DFT results

the reaction AlH3I* + ScI2* → AlH2I* + ScHI2* on Al/Sc-terminated Al3Sc(111) by optB88-vdW//rev-vdW-DF2 (remark: this method puts whole depositions too far uphill; a pose with a barely broken bond is lower) -> reaction energy with each species adsorbed separately -0.73 eV
a-Al2O3 slab with 7.2 surface OH per nm², reaction W(CO)6 → W(CO)5* + CO, 1.11 nm² cell by HSE06-D3(BJ)//r2SCAN+rVV10 (remark: not checked against measurements; one patch of a glass that a learned potential made; other bonds change too; the slab has a lower form) -> reaction energy from the separated reactants to the adsorbed products -0.26 eV, reaction energy to the fully separated products, referenced to the separated reactants -0.04 eV, byproduct desorption energy, E_des 0.22 eV
Al(CH3)F2* → Al(CH3)F* + F* on Al/Ir-terminated IrAl(110) by RPBE//rev-vdW-DF2 (remark: this method puts whole depositions too far uphill) -> reaction energy with each species adsorbed separately 0.61 eV
reaction Ir(CH2CHCHCH2)(Cp)* + O* → Ir(CH2CHCHCH2)* + cyclo[CH(O)CHCHCHCH]* on Ir(211) by r2SCAN+rVV10//rev-vdW-DF2 (remark: this method puts whole depositions too far uphill) -> reaction energy with each species adsorbed separately -0.99 eV
reaction PhEt* → cyclo[C(CH2CH2)CHCHCHCHCH]* + H* on Ru(10-15), PhEt: ethylbenzene by rev-vdW-DF2 (remark: not checked against measurements) -> reaction energy with each species adsorbed separately -0.35 eV
SiHCl3* dissociation to SiHCl2* + Cl* at the (111) surface of rhodium by optB88-vdW//rev-vdW-DF2 (remark: not checked against measurements) -> reaction energy with each species adsorbed separately -1.54 eV
carbon-doped oxide (SiCOH) with two CH3 for every three Si (amorphous Si27C18O45H54 model), reaction Si-CH3 + HF → Si-F + CH4 of one molecule with one Si-CH3 bond, at one 1.83 Å bond picked for a low transition state, with the attacked Si bonded to 3 O and 1 C, and the leaving C to 3 H and 1 Si at angles of 109°, 110° and 113° to the bond by r2SCAN on r2SCAN+rVV10 geometries (remark: the same calculation in r2SCAN+rVV10 missed its lab check on reaction energies; the glass is a bond-switching model) -> reaction energy E_rxn (w.r.t. the isolated molecule and bare glass, by-product outgassed, negative if downhill) -1.70 eV
elementary reaction chain-C6* → CCCC* + C2* on CoSi(100) (Co/Si termination), chain-C6: a chain of bare carbon atoms by r2SCAN+rVV10//rev-vdW-DF2 (remark: not checked against measurements; the slab's lower magnetic state isn't used) -> reaction energy with each species adsorbed separately 0.38 eV
the reaction HCl* → Cl* + H* on Al/Rh-terminated RhAl(110) by RPBE//rev-vdW-DF2 (remark: not checked against measurements) -> reaction energy with each species adsorbed separately -1.17 eV
the reaction NH* → H* + N* on Co/Si-terminated CoSi2(110) by optB88-vdW//rev-vdW-DF2 (remark: not checked against measurements) -> reaction energy with each species adsorbed separately 0.88 eV
a-Ta2O5 slab with 4.7 surface OH per nm², reaction O-H* + HfCl4 → O-HfCl3* + HCl at a full inhibitor layer of (dimethylamino)trimethylsilane (bound by SiMe3(NMe2) + H* → SiC3H9* + C2H7N; 3.9 per nm²), 1.27 nm² cell by optB88-vdW//r2SCAN+rVV10 (remark: not checked against measurements; one patch of a glass that a learned potential made; the slab has a lower form) -> reaction energy to the fully separated products, referenced to the separated reactants 1.51 eV
the reaction Mo(EtCp)* + H* → Mo* + EtCpH* on Mo(110), EtCpH: 1-ethylcyclopentadiene by RPBE//rev-vdW-DF2 (remark: this method puts whole depositions too far uphill) -> reaction energy with each species adsorbed separately 0.48 eV